Simulation summary

compound; system; theory; remark; Frenkel-Kontorova shear soliton energy [eV/nm]; line energy of a tensile domain wall in the Frenkel-Kontorova model [eV/nm]; FK-model width of a tensile domain boundary [nm]
a bilayer of BiTeI (Te-Bi-I from the bottom) on BiTeI (I-Bi-Te from the bottom) sliding from AcB CaB to AcB AbC stacking; sites lettered from the bottom, anions in capitals; LDA; not checked against measurements; 0.654; 1.099; 3.50
In₂S₃ bilayer of the α-In₂Se₃ type, fourfold faces on the outside, going from AbBcA BaCcB to AbBcA CbAaC stacking by sliding; with +4% biaxial strain applied, stacking notation starts at the bottom, capitals mark anions; optB86b-vdW; not checked against measurements; 0.766; 1.356; 4.78
a bilayer of BiTeBr (Te-Bi-Br from the bottom) on BiTeBr (Br-Bi-Te from the bottom) sliding from AcB CaB to AcB AbC stacking; sites lettered from the bottom, anions in capitals; r2SCAN+rVV10; not checked against measurements; 0.537; 0.886; 4.67
parallel-aligned 2L GaS under interlayer sliding from AbbA-BccB to AbbA-CaaC stacking; P = 8 GPa along the layer normal, ABC notation starting at the bottom, uppercase for anion sites; r2SCAN+rVV10; not checked against measurements; 1.630; 2.635; 3.20